Simulation summary

When La8Mg3 [C2/m] is calculated with DFT-r2SCAN, the ΔH_f is -0.1 eV atom⁻¹.
When Au5In4 intermetallic [C2/m] is calculated with DFT-r2SCAN, the V_zz(In) is -11.8 ×10²¹ V/m², the indium electric field gradient (EFG) asymmetry parameter is 0.25, the size of the In NMR quadrupolar coupling C_Q is 220 MHz and the position of the highest-frequency peak in the indium NQR spectrum is 36.5 MHz.
We ran DFT-r2SCAN on CaRh4B [P6/mmm] and found that its ω_p is 4.07 eV, its √⟨v_F²⟩ is 3.19 ×10⁵ m/s, its interconnect figure of merit ρλ is 10.4 ×10⁻¹⁶ Ω m², its ω_p,min is 3.87 eV, its largest principal plasma frequency is 4.44 eV and its product of resistivity and electron mean free path along the most favourable axis is 8.15 ×10⁻¹⁶ Ω m².
When the scandium gallium antimonide Sc6GaSb2 [P-62m] is calculated with DFT-r2SCAN, the CIELAB lightness L* is 72, the a* is 6, the b* value is 7 and the chroma C* is 10.
When Pb2Sb2O7 [Fd-3m] is calculated with DFT-r2SCAN, the average QTAIM charge of Pb is 1.44 e, the average QTAIM charge of Sb is 3.03 e and the average QTAIM charge of O is -1.28 e.
When Y3Sc2Mg3 intermetallic [Immm] is calculated with DFT-r2SCAN, the logarithmic volume derivative of the magnetic moment is 0.06 and the incompressibility K is 46.0 GPa.
We ran DFT-HSE06 on the rubidium barium nickel fluoride Rb3BaNi2F9 [P-3m1] and found that its calculated minimum direct energy gap is 6.46 eV.
When TlBr3 [R-3] is calculated with r2SCAN+rVV10, the average QTAIM charge of Tl is 1.15 e and the average QTAIM charge of Br is -0.38 e.
When RbAgHfF6 [P-31c] is calculated with DFT-HSE06, the calculated bandgap is 5.4 eV.
When MgAl(HPO4)(PO4)·2H2O [P21] is calculated with DFT-r2SCAN, the number of electrons in occupied 2p states per O atom is 5.1 and the VBM-referenced center of mass of the occupied O 2p partial DOS is -2.91 eV.
When CrB-type PrNi is calculated with DFT-r2SCAN, the bare Drude plasma energy is 4.36 eV, the lowest bare plasma energy over all polarisations is 3.21 eV, the lowest volume plasmon energy E_p is 11.91 eV, the quasi-static Q_LSPR (−ε_1/ε_2) at 633 nm is 0.06, the solar absorptivity of the opaque material is 39 % and the luminous transmittance of a 10 nm thick film is 18 %.
We ran r2SCAN+rVV10 on Sr4AsP2 [I-42d] and found that its size of the As NMR quadrupolar coupling C_Q is 26.3 MHz, its position of the highest-frequency peak in the arsenic NQR spectrum is 13.2 MHz, its V_zz(P) is 1.67 ×10²¹ V/m² and its phosphorus electric field gradient (EFG) asymmetry parameter is 0.73.
We ran DFT-r2SCAN on the yttrium iridium zinc carbide Y2IrZnC [P4/mmm] and found that its worst-axis resistivity scaling figure of merit ρ_0 × λ is 17.3 ×10⁻¹⁶ Ω m².
When Sb2SeBr [R-3m] is calculated with r2SCAN+rVV10, the energy above the ground-state hull is 53 meV atom⁻¹, the cohesive energy is 2.76 eV atom⁻¹, the D_calc is 5.35 g/cc and the formation energy with SOC is -0.310 eV atom⁻¹.
We ran r2SCAN+rVV10 on the gold niobium selenide AuNb8Se20 [C2/m] and found that its cell volume per atom is 23 Å³ per atom.
We ran DFT-r2SCAN on NbMnGa intermetallic [Imma] and found that its size of the Mn NMR quadrupolar coupling C_Q is 12.3 MHz, its position of the highest-frequency peak in the manganese NQR spectrum is 3.70 MHz, its V_zz(Ga) is 5.31 ×10²¹ V/m², its gallium electric field gradient (EFG) asymmetry parameter is 0.67, its size of the Ga NMR quadrupolar coupling C_Q is 21.9 MHz and its position of the highest-frequency peak in the gallium NQR spectrum is 11.8 MHz.